compound, space group, case, theory, remark, result
Nb₃S₄, P6₃/m, "Pd incorporated on the Nb sublattice, substitution level 1/12", DFT-r2SCAN, -, "near-Fermi-level density of states (DOS, window half-width ≈ 0.4 eV) 0.379 states/eV per atom"
Sc2Rh4ZnGa, P4/mmm, "neutral Sc-on-Ga antisite, 32-atom cell, from the pure elements", BEEF-vdW, doubtful: it includes the strain energy of another functional's geometry, ΔEf 0.1 eV